Calculated properties

Q: What does optB88-vdW//r²SCAN+rVV10 give for MoCl5 adsorbed on a full inhibitor layer of methanesulfonic acid (bound by MeSO3H + NH2* → CH3SO3* + NH3; 3.4 per nm²) on amorphous Si3N4 with 4.3 NH2 and 4.3 NH per nm² (1.16 nm² cell) (remark: not checked against measurements; one patch of a glass that a learned potential made; the slab has a lower form)?
A: The adsorption energy for molecular (undissociated) adsorption, negative if favorable is -0.89 eV.

Task: estimate the DFT-HSE06 result for Lu-doped wurtzite Al0.75Sc0.25N with Lu on 12.5% of cation sites (zero stress, one Al30Sc12Lu6N48 special quasirandom structure (SQS)) (remark: the same calculation in r2SCAN+rVV10 missed its lab check).
Answer: ion-clamped dielectric constant perpendicular to c 4.81 and ion-clamped dielectric constant parallel to c 5.05

Task: estimate the rev-vdW-DF2 result for the reaction Ru(Cp)* → Ru(cyclo[CCHCHCHCH])* + H* on Ru(10-11).
Answer: C-H bond length in the transition state (breaking bond) 1.49 Å, absolute value of the transition-state imaginary frequency, frozen slab 770 1/cm, Bader charge on the adsorbate in the transition state (net) -0.14 e and ΔZPE‡ (forward) -0.19 eV

Q: What does ωB97X-D3(BJ) give for gaseous SiMe(OH)⁻ (doublet, anion of: hydroxo(methyl)silicon) (remark: more diffuse functions might bind the anion more; the ion is at best metastable)?
A: The zero-point energy is 1.334 eV, the lowest harmonic vibrational frequency is 159 1/cm and the highest vibrational frequency in the harmonic approximation is 3911 1/cm.